a-Si3N4 with an areal density of 4.3 per nm² for NH2 and 4.3 per nm² for NH, reaction [C11H19O2]* + MoCl5 → Cl* + [C11H19O2]MoCl4 at a full inhibitor layer of 2,2,6,6-tetramethyl-3,5-heptanedione (enol) (bound by Hthd + NH2* → C11H19O2* + NH3; 1.7 per nm²), surface cell area 1.16 nm², p = 10 Pa | transition-state theory on optB88-vdW//r²SCAN+rVV10 (remark: not checked against measurements; a structure isn't fully relaxed; from a constrained structure, not a true saddle; its edge-sharing tetrahedra may be unusually reactive; its electronic state is in doubt; one patch of a glass that a learned potential made; the final products' energy is unknown; the slab has a lower form; with estimated vibrations) | log10 of the net rate per site in s⁻¹, ignoring competing reactions (250 °C) -44.6 | log10 of the net rate per site in s⁻¹, ignoring competing reactions (400 °C) -35.2 | log10 of the net rate per site in s⁻¹, ignoring competing reactions (550 °C) -29.1
amorphous SiO2 with 4.1 OH per 100 Å² of surface, reaction O-H* + Ru(EtCp)2 → O-Ru(EtCp)* + EtCpH (Ru(EtCp)2 = bis(ethylcyclopentadienyl)ruthenium) at a full inhibitor layer of tris(dimethylamino)(methyl)silane (bound by SiMe(NMe2)3 + H* → SiC5H15N2* + C2H7N; 1.4 per nm²), less one molecule per cell,, surface cell area 1.45 nm², p = 10 Pa | transition-state theory on rev-vdW-DF2//r²SCAN+rVV10 (remark: not checked against measurements; one patch of a glass that a learned potential made; the product can fall back, so it assumes a further step that takes 1 s; the slab has a lower form; with estimated vibrations) | log10 of the net rate per site in s⁻¹, ignoring competing reactions (150 °C) -13.5 | log10 of the net rate per site in s⁻¹, ignoring competing reactions (250 °C) -12.5 | log10 of the net rate per site in s⁻¹, ignoring competing reactions (350 °C) -12.2
bare TiN(100), reaction Hf(NMe2)4 → C8H23HfN4* + H* (by C-H scission, on the surface's metal atoms; Hf(NMe2)4 = tetrakis(dimethylamido)hafnium) at a full inhibitor layer of butylphosphonic acid (bound by BuPO3H2 → PC4H10O3* + ½ H2; 5.6 per nm²), 1.78 nm² cell, gas at 10 Pa | transition-state theory on rev-vdW-DF2//r²SCAN+rVV10 (remark: not checked against measurements; a surface atom is drawn up, over an unknown barrier; from a constrained structure, not a true saddle; its electronic state is in doubt; the final products' energy is unknown; with estimated vibrations) | log10 of the net rate per site in s⁻¹, ignoring competing reactions (150 °C) -117.9 | log10 of the net rate per site in s⁻¹, ignoring competing reactions (250 °C) -96.8 | log10 of the net rate per site in s⁻¹, ignoring competing reactions (350 °C) -82.5
W(110) (clean surface), reaction HfCl4 → HfCl3* + Cl* at a full inhibitor layer of CF3COOH (bound by CF3COOH → C2OF3* + O* + ½ H2; 3.4 per nm²), surface cell area 1.48 nm², p = 10 Pa | transition-state theory on rev-vdW-DF2//r²SCAN+rVV10 (remark: not checked against measurements; from a constrained structure, not a true saddle; the product can fall back, so it assumes a further step that takes 1 s; with estimated vibrations) | log10 of the net rate per site in s⁻¹, ignoring competing reactions (150 °C) 1.1 | log10 of the net rate per site in s⁻¹, ignoring competing reactions (250 °C) -1.8 | log10 of the net rate per site in s⁻¹, ignoring competing reactions (350 °C) -3.7
amorphous HfO2 with 6.7 OH per 100 Å² of surface, reaction MoO2Cl2 → MoO2Cl* + Cl* at a full inhibitor layer of acetylacetone (enol) (bound by Hacac + OH* → C5H7O2* + H2O; 3.3 per nm²), less one molecule per cell,, surface cell area 1.19 nm², p = 10 Pa | transition-state theory on r²SCAN+rVV10 (remark: not checked against measurements; from a constrained structure, not a true saddle; one patch of a glass that a learned potential made; the product can fall back, so it assumes a further step that takes 1 s; the top may be a constrained point on the way into the layer; with estimated vibrations) | log10 of the net rate per site in s⁻¹, ignoring competing reactions (250 °C) -2.2 | log10 of the net rate per site in s⁻¹, ignoring competing reactions (400 °C) -4.2 | log10 of the net rate per site in s⁻¹, ignoring competing reactions (550 °C) -5.9
Ru(0001) (clean surface), reaction Hf(NMe2)4 → Hf(NMe2)3* + NMe2* (Hf(NMe2)4 = tetrakis(dimethylamido)hafnium) at a full inhibitor layer of diethyl sulfide (bound by Et2S → C2H5S* + C2H5*; 2.5 per nm²), surface cell area 1.57 nm², p = 10 Pa | transition-state theory on rev-vdW-DF2//r²SCAN+rVV10 (remark: not checked against measurements; a product has no bond to the surface, and might desorb; an unconfirmed saddle; includes a rearrangement of the surface; the inhibitors move aside, over an unknown barrier; the product can fall back, so it assumes a further step that takes 1 s; with estimated vibrations) | log10 of the net rate per site in s⁻¹, ignoring competing reactions (150 °C) -20.6 | log10 of the net rate per site in s⁻¹, ignoring competing reactions (250 °C) -20.5 | log10 of the net rate per site in s⁻¹, ignoring competing reactions (350 °C) -20.4
amorphous Al2O3 with no terminating surface groups, reaction HfCl4 → HfCl3* + Cl*, surface cell area 1.11 nm², p = 10 Pa | transition-state theory on r²SCAN+rVV10 (remark: this method missed its lab check on sticking probabilities; one patch of a glass that a learned potential made; the product can fall back, so it assumes a further step that takes 1 s) | log10 of the net rate per site in s⁻¹, ignoring competing reactions (150 °C) 2.1 | log10 of the net rate per site in s⁻¹, ignoring competing reactions (250 °C) 1.7 | log10 of the net rate per site in s⁻¹, ignoring competing reactions (350 °C) 1.5 | log10 of the net rate per site in s⁻¹, ignoring competing reactions (450 °C) 1.3
Mo(110) (clean surface), reaction Mo(NMe2)4 → C8H23MoN4* + H* (by C-H scission; Mo(NMe2)4 = tetrakis(dimethylamido)molybdenum) at a full inhibitor layer of (dimethylamino)trimethylsilane (bound by SiMe3(NMe2) → SiC5H14N* + ½ H2; 2.0 per nm²), surface cell area 1.54 nm², p = 10 Pa | transition-state theory on r²SCAN+rVV10 (remark: not checked against measurements; assumes that the H is carried off; with estimated vibrations) | log10 of the net rate per site in s⁻¹, ignoring competing reactions (150 °C) -12.5 | log10 of the net rate per site in s⁻¹, ignoring competing reactions (250 °C) -11.1 | log10 of the net rate per site in s⁻¹, ignoring competing reactions (350 °C) -10.2
amorphous Ta2O5 with 4.7 OH per 100 Å² of surface, reaction [C4H9S]* + Ru(tmm)(CO)3 → [C4H9S]Ru(tmm)(CO)2* + CO (Ru(tmm)(CO)3 = tricarbonyl(trimethylenemethane)ruthenium) at a full inhibitor layer of butanethiol (bound by BuSH + OH* → C4H9S* + H2O; 3.1 per nm²), less one molecule per cell,, surface cell area 1.27 nm², p = 10 Pa | transition-state theory on HSE06-D3(BJ)//r²SCAN+rVV10 (remark: not checked against measurements; an unconfirmed saddle; one patch of a glass that a learned potential made; the slab has a lower form; with estimated vibrations) | log10 of the net rate per site in s⁻¹, ignoring competing reactions (150 °C) -14.4 | log10 of the net rate per site in s⁻¹, ignoring competing reactions (250 °C) -11.9 | log10 of the net rate per site in s⁻¹, ignoring competing reactions (350 °C) -10.2
hydroxylated monoclinic ZrO2(-111), with 4.5 bridging OH per nm², reaction C5H7O2* + H* → Hacac at a full inhibitor layer of acetylacetone (enol) (bound by Hacac + OH* → C5H7O2* + H2O; 3.0 per nm²), 1.33 nm² cell | transition-state theory on rev-vdW-DF2//r²SCAN+rVV10 (remark: r2SCAN+rVV10 missed its lab check on layers' densities and losses; a higher saddle may lie on the way; from a constrained structure, not a true saddle; the loss may only thin the layer; with estimated vibrations) | log10 of the net rate per site in s⁻¹, ignoring competing reactions (150 °C) -16.5 | log10 of the net rate per site in s⁻¹, ignoring competing reactions (250 °C) -10.8 | log10 of the net rate per site in s⁻¹, ignoring competing reactions (350 °C) -6.9 | log10 of the net rate per site in s⁻¹, ignoring competing reactions (450 °C) -4.1